Computed values

Crystal & Case & Theory & Remark & Result \\
\hline
reaction Ni(CH3N(CH3)CH2C(CH3)O)(dmap)* → Ni(dmap)* + CH3N(CH3)CH2C(CH3)O* on Ni/Si-terminated NiSi(111) & dmap: 1-dimethylamino-2-propoxide & RPBE//rev-vdW-DF2 & this method puts whole depositions too far uphill & ΔEr (each adsorbed species calculated separately) -2.09 eV \\
non-crystalline SiO₂ with 4.1 surface OH groups per square nanometer & reaction O-[C3H9Si]* + Ru(acac)3 → O-Ru(acac)2* + [C3H9Si]acac (Ru(acac)3 = tris(acetylacetonato)ruthenium) at a full inhibitor layer of (dimethylamino)trimethylsilane (bound by SiMe3(NMe2) + H* → SiC3H9* + C2H7N; 2.8 per nm²), less one molecule per cell,, surface cell area 1.45 nm² & optB88-vdW//r2SCAN+rVV10 & not checked against measurements; one patch of a glass that a learned potential made; the slab has a lower form & reaction energy with the products still adsorbed, referenced to the separated reactants 0.33 eV; ΔE_rxn (separated reactants → separated products) 1.74 eV \\
pristine Rh(111) surface & reaction OMe* → O* + CH3* (ligand's decomposition on a metal; following MeOH → OMe* + H), 0.99 nm² supercell & rev-vdW-DF2//r2SCAN+rVV10 & not checked against measurements; its electronic state is in doubt; r2SCAN+rVV10's magnetism here may be an artefact & reaction energy (negative = exothermic) 0.05 eV; reaction energy to the product, at the best site found -0.17 eV \\
the reaction CCCCC* → CCCC* + C* on Al-terminated RuAl(100) & - & RPBE//rev-vdW-DF2 & not checked against measurements & ΔEr (each adsorbed species calculated separately) 1.04 eV \\
conversion of adsorbed BH₃ and adsorbed bromine into adsorbed BH₂ and adsorbed HBr on Mo(110) & - & RPBE//rev-vdW-DF2 & not checked against measurements & ΔEr (each adsorbed species calculated separately) 2.29 eV \\
the reaction CH2CCC* → CH2C* + C2* on Ru(10-15) & - & rev-vdW-DF2 & not checked against measurements & ΔEr (each adsorbed species calculated separately) -0.85 eV \\
SiClOC(CH₃)(CHC(CH₃)(O))_ad → acac_ad + SiCl_ad on RhSi(011) (MnP prototype, Si termination, b < a < c) & acac: acetylacetonate & rev-vdW-DF2 & not checked against measurements & ΔEr (each adsorbed species calculated separately) 0.93 eV \\
otherwise clean 1 ML Ge/Si(001)-(2×1) & reaction SiH2* → Si* + H2(g) (elimination from an adsorbed fragment; the group's H leaves with one of its own H atoms) bridging neighbouring atoms of two dimers in one row (Ge and Ge), 2.36 nm² supercell & RPBE//r2SCAN+rVV10 & not checked against measurements; the reference surface relaxed to a lower form & ΔE to the non-interacting products (reaction energy) 0.78 eV; reaction energy with products still adsorbed 0.79 eV; energy cost of desorbing the gaseous product from the surface -0.01 eV \\